Calculated properties

With GW (G₀W₀@r²SCAN), we obtain for neutral interstitial tin in Mg3Ga2SnO8 (space group Cm) (calculated in a cell of 28 atoms) a theoretical largest energy gap near the Fermi level of 2.139 eV and a theoretical HOMO-LUMO gap of 2.139 eV.
With OFR2, we obtain for the (100) face of SrScPt2Zn (space group I-4m2) (10.4 Å thick film) a work function Φ of 3.5 eV.